| Formula | Case | Theory | Remark | Shortest bond length F-In [Å] | Longest bond length F-In [Å] |
|---|---|---|---|---|---|
| F-terminated bixbyite In₂O₃(111) (10.1 F nm⁻²) | surface F atom (bonded to 2 In; 0.5 Å below the surface's top heavy atom; one of 9 alike) | r2SCAN+rVV10 | one of several forms of this termination | 2.12 | 2.21 |